Simulation summary

orthorhombic ZnSr<sub>2</sub>O<sub>3</sub> (Pnma), V<sub>Sr</sub> defect, site 4c at 0.22 0.25 0.95 by r²SCAN with HSE06 band edges => unpaired electrons (charge +2) 0.00, unpaired electrons (charge +1) 1, unpaired electrons (charge 0) 0.00, unpaired electrons (charge -1) 1, unpaired electrons (charge -2) 0.00
Al0.5Y0.5B2 (P6/mmm), random alloy by r2SCAN meta-GGA (remark: The cell didn't keep the structure that is given, since its atoms moved up to 0.9 Å from their sites, so its values are those of a distorted form) => mean lengths of the given structures bonds (Al–B) 2.68 Å, mean lengths of the given structures bonds (Y–B) 2.66 Å
monoclinic P<sub>2</sub>O<sub>3</sub> (P2<sub>1</sub>), layer: kind 2 of 2 by r²SCAN+rVV10 => exfoliation energy 14.8 meV/Å², exfoliation energy 52 meV/atom, exfoliation energy without relaxing the layer 17.8 meV/Å², layer ionisation energy 6.30 eV
cubic YLa<sub>3</sub>O<sub>6</sub> (Ia-3), La<sub>i</sub> defect by DD-RSH-CAM (remark: further charges may be stable) => transition level above valence band (+3/+2) 4.40 eV, transition level below conduction band (+3/+2) 1.46 eV, transition level above valence band (+2/0) 4.92 eV, transition level below conduction band (+2/0) 0.95 eV
(010) triclinic MnCs<sub>4</sub>As<sub>2</sub>S<sub>8</sub> surface (P-1), top layer Cs, then 2 S by r²SCAN+rVV10 => surface energy 0.26 J/m²
(11-2) monoclinic La<sub>6</sub>Ge<sub>2</sub>Te<sub>3</sub>Se surface (C2/m), top layer La<sub>6</sub>Ge<sub>2</sub>Te<sub>3</sub>Se, then La<sub>6</sub>Ge<sub>2</sub>Te<sub>3</sub>Se by r²SCAN+rVV10 => outer atoms move out from slab middle (Ge) -0.03 Å, outer atoms move out from slab middle (Te) 0.16 Å, outer atoms move out from slab middle (Se) -0.02 Å
(221) cubic Ta<sub>3</sub>TiN<sub>4</sub> surface (Pm-3m), top layer 2 N (out of Ta<sub>2</sub>N<sub>2</sub>), then TiTaN<sub>2</sub> by r2SCAN meta-GGA => work function 4.33 eV
orthorhombic Ti<sub>4</sub>GeSi<sub>7</sub> (I2<sub>1</sub>2<sub>1</sub>2<sub>1</sub>), single Ge ↔ Si site swap, charge: 0 by r2SCAN meta-GGA => energy to exchange two nearby atoms -0.01 eV
Os2HoSi2 (I4/mmm), (101) facet, terminated by a half-occupied layer of Ho over Os by r2SCAN meta-GGA => outer atoms move out from slab middle (Ho) -0.36 Å
CdSO4·H2O (P2_1/c), native O interstitial, under the most favorable growth conditions for the defect by r²SCAN with HSE06 band edges => formation energy with Fermi level in mid gap 3.19 eV
orthorhombic ZnSb (Pbca), (001) surface, ending in Zn over Sb, from the bulk band edges by HSE06 hybrid DFT => ionization potential 4.53 eV
(101) tetragonal GaTh<sub>2</sub> surface (I4/mcm), top layer Th, then Ga by r2SCAN meta-GGA => surface energy 1.27 J/m²